Calculated properties

We ran LDA on rock-salt tungsten mononitride and found that its density of states N(E) averaged over approximately E$_{F}$ ± 0.2 eV is 0.607 states/eV per atom and its energy relative to the WC-type phase is 389.0 meV atom⁻¹.
We ran revTPSS on LiF$_{2}$H (#166) and found that its formation enthalpy is -2.22 eV/atom. Measurements on LiF2H (R-3m) find a formation enthalpy of -225.22 kcal/mol (298 K).
We ran r2SCAN on fluorite cadmium difluoride (#225) (under 8 GPa pressure) and found that its a-axis lattice constant is 5.296 Å, its theoretical density is 6.725 g/cm3, its average nearest-neighbor distance is 2.293 Å, its smallest first-neighbour distance of cadmium is 2.293 Å, its distance from Cd to its farthest first-shell neighbor is 2.293 Å and its (V − V$_{0}$)/V$_{0}$ is -5.851 %. In experiments on CdF2 (Fm-3m) at ambient pressure, the density is 6.33 g/cm³ (298 K). In experiments on CdF2 (fluorite, Fm-3m) at ambient pressure, a = 5.4 Å (298 K).
We ran r2SCAN on MoRu$_{3}$ (#194) and found that its cell volume per atom is 14.0 Å³ per atom.